Calculated properties

compound & space group & system & method & remark & IP [eV] \\
\hline
GeSiO4 & P21/c & (010) surface, 8.7 Å film & DFT-PBE & - & 8.37 \\
ZrO$_2$ & - & (100) film, approximately 9 Å thick, with Sn on the outermost Zr sites & WC & - & 5.81 \\
AlBNAs (010) surface & Cm, No. 8 & slab thickness = 6.6 Å & DFT (LDA) & doubtful: the cells may differ in a second way, such as a distortion that only some of them made, so their differences needn't come from the stated change & 5.22 \\
GeSb$_2$Se$_2$Te$_2$ & - & sheet & optB88-vdW & doubtful & 6.06 \\